{"compound": "C vacancy near the interface of SiO2 on the polar faces of 4H-SiC (model 3)", "system": "1.2 Å into the 4H-SiC from interface 1, the Si face, (0001), of 4H-SiC against SiO2, at a site bonded to 4 Si", "method": "HSE06", "remark": "one site in one model; shallow levels aren't counted; the defect moves or rebonds away from this site", "stable charge state at the VBM of 4H-SiC [e]": 2, "equilibrium charge state at EF = EC in 4H-SiC [e]": -2}